First-principles data

crystal, space group, case, theory, remark, result
Sc4Au3Sn, R-3m, -, DFT-PBEsol, -, DOS near EF (about ±0.2 eV) 0.870 states/eV per atom; G_VRH 22.68 GPa; Young's modulus (Voigt–Reuss–Hill average) 63.38 GPa; C11 149.2 GPa; C12 95.10 GPa; C13 69.20 GPa
Y6RuSb2, P-62m, "(10-10) surface plane, 14.1 Å thick", DFT-PBEsol, -, DOS near EF (about ±0.2 eV) 1.005 states/eV per atom
IrCu, C2/m, -, vdW-DF, -, DOS near EF (about ±0.2 eV) 1.073 states/eV per atom
YSc2Pd3, P4/mmm, "(1 1 0) surface plane, 9.4 Å thick", r²SCAN+D3(BJ), -, DOS near EF (about ±0.2 eV) 0.550 states/eV per atom
BaCuSnSb, Cmcm, -, r²SCAN+rVV10, -, DOS near EF (about ±0.2 eV) 0.357 states/eV per atom
Fe4Pt5, I4/mmm, -, DFT-r2SCAN, -, DOS near EF (about ±0.2 eV) 0.788 states/eV per atom; electron spin polarization in an energy window around EF -55.92 %; max. atomic spin moment ms 3.343 Bohr magnetons
Ta3Au, P4/mmm, -, mBEEF, -, DOS near EF (about ±0.2 eV) 0.832 states/eV per atom; mean Fermi velocity ⟨vF⟩ 3.961 10⁵ m/s
Hf2RhZn, -, "thin (110)-oriented layer, roughly 9 angstroms thick", DFT-HSE06, -, DOS near EF (about ±0.2 eV) 0.529 states/eV per atom
La3Ag2Zn, P4/mmm, -, WC, -, DOS near EF (about ±0.2 eV) 1.065 states/eV per atom
La4YGa5, P4/mmm, "(1 0 1) surface plane, 3.6 Å thick", DFT-r2SCAN, -, DOS near EF (about ±0.2 eV) 1.250 states/eV per atom
MnSnSe4, P2/m, "2D form, number of layers: 3", DFT (LDA), -, DOS near EF (about ±0.2 eV) 0.371 states/eV per atom; electron spin polarization in an energy window around EF -1.27 %; max. atomic spin moment ms 2.881 Bohr magnetons
Fe2Co2Ge, -, "thin (0001)-oriented layer, with a thickness of about 12 Å, orientation given in the ordered crystal's own axes", DFT (LDA), -, DOS near EF (about ±0.2 eV) 0.735 states/eV per atom; electron spin polarization in an energy window around EF -25.90 %; max. atomic spin moment ms 2.777 Bohr magnetons
Pt5Cu2Ga, Pbam, "(1 0 0) surface plane, 10.7 Å thick", r²SCAN+SOC, -, DOS near EF (about ±0.2 eV) 0.715 states/eV per atom
NiAu4Cu5, P4/mmm, "(1 1 0) surface plane, 8.2 Å thick", r²SCAN+rVV10, doubtful, DOS near EF (about ±0.2 eV) 0.387 states/eV per atom
Ni3Sn2Sb, Cmcm, "(1 0 0) surface plane, 17.7 Å thick", DFT (LDA), -, DOS near EF (about ±0.2 eV) 0.571 states/eV per atom
ZrPd4Zn5, P4/mmm, "(1 1 0) surface plane, 4.3 Å thick", DFT-HSE06, doubtful, DOS near EF (about ±0.2 eV) 0.471 states/eV per atom
Mg2IrZn2, C2/c, "(001) surface, 13.2 Å film", BLYP, -, DOS near EF (about ±0.2 eV) 0.263 states/eV per atom
CoNi2Cu, R-3m, "(11-20) surface plane, 7.4 Å thick", DFT-PBEsol, -, DOS near EF (about ±0.2 eV) 1.152 states/eV per atom; electron spin polarization in an energy window around EF -68.89 %; max. atomic spin moment ms 1.946 Bohr magnetons
HfZr2CN2, I4/mmm, -, MS0, -, DOS near EF (about ±0.2 eV) 0.250 states/eV per atom
AgF3, Pnma, "(0 0 1) surface plane, 8.4 Å thick", WC, -, DOS near EF (about ±0.2 eV) 0.370 states/eV per atom
Rh2NiGa3, P4/mmm, -, DFT-r2SCAN, -, DOS near EF (about ±0.2 eV) 0.479 states/eV per atom
Cr2Fe5, I4/mmm, -, r²SCAN-L, -, DOS near EF (about ±0.2 eV) 0.740 states/eV per atom; electron spin polarization in an energy window around EF 27.72 %; max. atomic spin moment ms 2.470 Bohr magnetons
Hf2AlC MAX phase, P63/mmc, "(11-20) surface, 6.5 Å film", HSE12, -, DOS near EF (about ±0.2 eV) 0.395 states/eV per atom
TaRh2, Cmmm, "(0 1 0) surface plane, 17.9 Å thick", MVS, -, DOS near EF (about ±0.2 eV) 0.508 states/eV per atom
Ag2Cu3, I4/mmm, -, r²SCAN+SOC, -, DOS near EF (about ±0.2 eV) 0.285 states/eV per atom
SrZn2AlSi, I4mm, -, r²SCAN+D3(BJ), -, DOS near EF (about ±0.2 eV) 0.216 states/eV per atom
Fe2Co3Ni2, C2/m, "(1 0 0) surface plane, 11.5 Å thick", DFT-HSE06, -, DOS near EF (about ±0.2 eV) 0.268 states/eV per atom; electron spin polarization in an energy window around EF -19.24 %; max. atomic spin moment ms 3.426 Bohr magnetons
L12 Ni3Ge, -, "(1 1 1) surface plane, 10.2 Å thick", DFT-PBEsol, -, DOS near EF (about ±0.2 eV) 1.121 states/eV per atom
ScRu4Sn6, I-42m, "(0 0 1) surface plane, 4.9 Å thick", DFT-r2SCAN, doubtful, DOS near EF (about ±0.2 eV) 0.914 states/eV per atom
rutile MoO2, P42/mnm, "(110) surface, 6.9 Å film", DFT-PBEsol, -, DOS near EF (about ±0.2 eV) 0.450 states/eV per atom
Y3MnAl3Ge2, P-62m, "(10-10) surface plane, 6.0 Å thick", optB88-vdW, not the ground state, DOS near EF (about ±0.2 eV) 0.820 states/eV per atom; electron spin polarization in an energy window around EF -42.98 %; max. atomic spin moment ms 2.717 Bohr magnetons
Sc6Sn2N, Fm-3m, "(1 1 1) surface plane, 10.3 Å thick", DFT-PBEsol, -, DOS near EF (about ±0.2 eV) 1.224 states/eV per atom